Simulation summary

* α-Ga4GeO8: r2SCAN meta-GGA average net Bader charge per Ga atom 1.99 e, average net Bader charge per Ge atom 2.55 e, average net Bader charge per O atom -1.32 e
* RhFeLi4O6 (C2): r2SCAN+U saturation magnetic polarisation Js 0.33 T, spin polarization ratio at the Fermi level 100 %
* Rb2GeVF6 (Fm-3m): r2SCAN+U net spin moment 0.30 μB per atom
* Fe4Cu3YbO12 (Im-3): HSE06 hybrid DFT calculated smallest direct band-gap energy Eg,dir 2.04 eV